Computed values

## CH3C(C)CHC(C)CH3* dissociation to CH3C(C)CHC(C)CH2* + H* at the (0001) surface of ruthenium
r²SCAN+rVV10//rev-vdW-DF2 results
remark: not checked against measurements
reaction energy E_rxn, non-interacting separate adsorbates: -0.01 eV